r²SCAN run on Rh2UO6 (space group P42/mnm) finished: ρ = 8.43 g/cc, formation energy with respect to competing phases = -43 meV per atom, cohesive energy per atom = 5.70 eV atom⁻¹